| crystal | space group | method | energy of mixing from TaSi3C4 and HfSi3C4 in the P3m1 structure [meV/atom] |
|---|---|---|---|
| trigonal Hf2TaSi9C12 | P31m | PBE | 0.944 |